Simulation summary

WVS4 in C2/m / vdW-DF2 / electronic density of states near the Fermi level (within about 0.4 eV) 0.539 states/eV per atom
TaNb$_2$SiC$_4$ in P3m1, P3m1 order with 40% unlike pairs / r²SCAN / electronic density of states near the Fermi level (within about 0.4 eV) 0.395 states/eV per atom
Cu$_{13}$Co$_2$ in C2/m / r²SCAN / electronic density of states near the Fermi level (within about 0.4 eV) 0.353 states/eV per atom / near-E$_F$ spin polarization -18.89 % / largest local spin magnetic moment μ$_{spin}$ 1.869 μB
ordered Zr$_2$PtZn$_{0.75}$Hg$_{0.25}$ in Immm / GGA-PBEsol / electronic density of states near the Fermi level (within about 0.4 eV) 0.960 states/eV per atom
ScZn$_4$As$_2$ in P4$_2$/mnm / optPBE-vdW / electronic density of states near the Fermi level (within about 0.4 eV) 0.472 states/eV per atom
Ti$_2$SiMoC$_4$ in P3m1, -1% biaxial strain in the (0001) plane / rMS-RPBEl / electronic density of states near the Fermi level (within about 0.4 eV) 0.363 states/eV per atom
Ti$_7$C$_2$N$_5$ in C2/m / r²SCAN / electronic density of states near the Fermi level (within about 0.4 eV) 0.369 states/eV per atom
Fe$_3$Ru$_2$Pt$_4$Ni$_3$ in P2/m / r²SCAN (remark: not the ground state) / electronic density of states near the Fermi level (within about 0.4 eV) 0.757 states/eV per atom / near-E$_F$ spin polarization -3.36 % / largest local spin magnetic moment μ$_{spin}$ 3.282 μB
Ba$_5$Mg$_6$ in P-6m2 / SCAN+rVV10 / electronic density of states near the Fermi level (within about 0.4 eV) 0.988 states/eV per atom
Ti2MoRh in Pm-3m / r²SCAN / electronic density of states near the Fermi level (within about 0.4 eV) 0.724 states/eV per atom / ΔE vs. Fm-3m order -1.065 meV atom⁻¹
Co2AlSi in Fm-3m, spins alternating (110) planes / r²SCAN / electronic density of states near the Fermi level (within about 0.4 eV) 0.619 states/eV per atom / largest local spin magnetic moment μ$_{spin}$ 0.551 μB / total energy with respect to the ferromagnetically initialised solution 133.3 meV per Co atom
NiV$_2$O$_6$ in Cmmm, on the lattice of NiTa2O6 / GGA-PBEsol / electronic density of states near the Fermi level (within about 0.4 eV) 0.406 states/eV per atom / near-E$_F$ spin polarization -20.70 % / largest local spin magnetic moment μ$_{spin}$ 1.419 μB
In4BiAs2 in P1, on the lattice of Sn4BiAs2 / BEEF-vdW / electronic density of states near the Fermi level (within about 0.4 eV) 0.381 states/eV per atom
Co$_6$Mn$_5$Fe in C2/m / GGA-PBEsol (remark: doubtful) / electronic density of states near the Fermi level (within about 0.4 eV) 1.478 states/eV per atom / near-E$_F$ spin polarization 6.02 % / largest local spin magnetic moment μ$_{spin}$ 1.555 μB
ordered Hf$_{0.5}$Zr$_{0.5}$Pt$_6$In in I4/mmm, +3% biaxial strain in the (110) plane / HSE12s / electronic density of states near the Fermi level (within about 0.4 eV) 0.362 states/eV per atom / strain energy 18.58 meV atom⁻¹ / average in-plane stress (tensile positive) 6.017 GPa
TiCr$_2$AlC$_2$ in P6$_3$/mmc / HISS / electronic density of states near the Fermi level (within about 0.4 eV) 0.183 states/eV per atom / near-E$_F$ spin polarization -16.56 % / largest local spin magnetic moment μ$_{spin}$ 2.322 μB